Simulation summary

crystal; space group; case; theory; remark; result
trigonal Au2ScYGe2; P3m1; +0.8% biaxial strain in the (0001) plane; DFT-r2SCAN; -; "strain energy Es 1.893 meV per atom; mean biaxial stress (tension positive) 1.916 GPa"
rhombohedral TiBaO3; R3m; +2.25% uniaxial strain along [11-20], other dimensions held; optB88-vdW; -; "strain energy Es 4.737 meV per atom; uniaxial stress (tension positive) 4.921 GPa"
trigonal SnNiAuIn; P3m1; +0.75% biaxial strain in the (11-20) plane; PET-OMat-S (machine-learned potential); -; "strain energy Es 0.839 meV per atom; mean biaxial stress (tension positive) 0.852 GPa"
tetragonal ordered Ta0.5Nb0.5CoSi; P-4m2; +0.75% biaxial strain in the (001) plane; WC; -; "strain energy Es 1.985 meV per atom; mean biaxial stress (tension positive) 2.925 GPa"
monoclinic TiMoSiGe3; C2; -1.5% biaxial strain in the (010) plane; DFT-PBEsol; doubtful; strain energy Es 7.751 meV per atom
monoclinic Si6GeCSn4; C2; +2.4% biaxial strain in the (001) plane; PET-MAD-S 1.6 (machine-learned potential); -; "strain energy Es 9.300 meV per atom; mean biaxial stress (tension positive) 2.670 GPa"
SrMg2Bi2; I4/mmm; +2% biaxial strain in the (001) plane, other dimensions held; PBEsol+D3; -; "strain energy Es 5.959 meV per atom; mean biaxial stress (tension positive) 1.561 GPa"
monoclinic ordered In0.5Ga0.25Al0.25P; Pm; -3% uniaxial strain along [010]; DFT (LDA); -; "strain energy Es 7.211 meV per atom; uniaxial stress (tension positive) -3.489 GPa"